Calculations on Sc10Sb5As3Se2 (Pm, monoclinic) with r²SCAN yield a calculated density of 5.209 g/cm^3, a nearest-neighbor distance averaged over all atoms of 2.768 angstrom, an a-axis lattice constant of 8.973 angstrom, a lattice parameter b of 5.704 angstrom, a unit cell dimension c of 8.977 angstrom and a conventional unit cell angle β of 90.34 degrees.
With GGA-PBEsol, we obtain for Ga2Al10As3P5Sb4 (Cm, monoclinic) a calculated density of 3.711 g/cm^3, a nearest-neighbor distance averaged over all atoms of 2.451 angstrom, an a-axis lattice constant of 40.75 angstrom, a lattice parameter b of 4.065 angstrom, a unit cell dimension c of 6.999 angstrom and a conventional unit cell angle β of 99.87 degrees.
Calculations on the manganese tin sulfide MnSnS3 (P21/m, monoclinic) with rev-vdW-DF2 yield a calculated density of 3.869 g/cm^3, a nearest-neighbor distance averaged over all atoms of 2.405 angstrom, an a-axis lattice constant of 7.223 angstrom, a lattice parameter b of 3.638 angstrom, a unit cell dimension c of 9.026 angstrom and a conventional unit cell angle β of 102.4 degrees.
Calculations on Mg3HgTe3Se (R3m, rhombohedral) with HSE yield a calculated density of 4.743 g/cm^3, a nearest-neighbor distance averaged over all atoms of 2.689 angstrom, an a-axis lattice constant of 9.005 angstrom, a unit cell dimension c of 11.00 angstrom, an average distance from Te to its 4 nearest neighbors of 2.795 angstrom and an average distance from Se to its 4 nearest neighbors of 2.653 angstrom.
With r²SCAN, we obtain for Ca6SeTe2S3 (C2) a calculated density of 3.461 g/cm^3, a nearest-neighbor distance averaged over all atoms of 2.889 angstrom, an a-axis lattice constant of 7.353 angstrom, a lattice parameter b of 12.70 angstrom, a unit cell dimension c of 7.351 angstrom and a conventional unit cell angle β of 110.3 degrees.
With r²SCAN, we obtain for intermetallic LaYMn2Al6 (Fm-3m, cubic) a calculated density of 4.371 g/cm^3, a nearest-neighbor distance averaged over all atoms of 2.470 angstrom, an a-axis lattice constant of 9.122 angstrom, an average distance from La to its 12 nearest neighbors of 3.225 angstrom and an average distance from Y to its 12 nearest neighbors of 3.225 angstrom.
With r²SCAN, we obtain for Ti2W2Co3PtSi8 (C2/m, monoclinic) a calculated density of 8.162 g/cm^3, a nearest-neighbor distance averaged over all atoms of 2.388 angstrom, an a-axis lattice constant of 10.00 angstrom, a lattice parameter b of 6.045 angstrom, a unit cell dimension c of 8.710 angstrom and a conventional unit cell angle β of 125.0 degrees.
With r²SCAN, we obtain for the titanium gallium tin germanide Ti4Ga2Sn5Ge (Cm, monoclinic) a calculated density of 7.210 g/cm^3, a nearest-neighbor distance averaged over all atoms of 2.793 angstrom, an a-axis lattice constant of 7.741 angstrom, a lattice parameter b of 7.933 angstrom, a unit cell dimension c of 7.727 angstrom and a conventional unit cell angle β of 104.5 degrees.
With r²SCAN, we obtain for Ti6MoW3Rh2 (I4mm) a calculated density of 10.20 g/cm^3, a nearest-neighbor distance averaged over all atoms of 2.711 angstrom, an a-axis lattice constant of 4.421 angstrom, a unit cell dimension c of 18.99 angstrom, an average distance from Mo to its 8 nearest neighbors of 2.716 angstrom and an average distance from W to its 8 nearest neighbors of 2.724 angstrom.
With r2SCAN+D3(BJ), we obtain for ReMoVSe5Te (Cm, monoclinic) a calculated density of 7.474 g/cm^3, a nearest-neighbor distance averaged over all atoms of 2.510 angstrom, an a-axis lattice constant of 16.36 angstrom, a lattice parameter b of 3.321 angstrom, a unit cell dimension c of 7.671 angstrom and a conventional unit cell angle β of 114.2 degrees.
Calculations on intermetallic MgLaCd (Cmcm, orthorhombic) with r²SCAN yield a calculated density of 5.790 g/cm^3, a nearest-neighbor distance averaged over all atoms of 2.993 angstrom, an a-axis lattice constant of 4.487 angstrom, a lattice parameter b of 14.47 angstrom, a unit cell dimension c of 4.870 angstrom and an average distance from La to its 14 nearest neighbors of 3.564 angstrom.
Calculations on Y2Mn2ReNiSi4 (I-4, tetragonal) with r²SCAN yield a calculated density of 6.571 g/cm^3, a nearest-neighbor distance averaged over all atoms of 2.527 angstrom, an a-axis lattice constant of 5.622 angstrom, a unit cell dimension c of 20.63 angstrom, an average distance from Mn to its 4 nearest neighbors of 2.431 angstrom and an average distance from Re to its 4 nearest neighbors of 2.387 angstrom.